{"compound": "Ba4 O12 Sn2 Ti1 Zr1", "space_group": "#139", "method": "SCAN", "remark": "doubtful: it includes the strain energy of another functional's geometry", "Ba₂TiSnO₆–Ba₂ZrSnO₆ mixing energy (P4/mmm endmembers as reference) [meV per atom]": -2.432}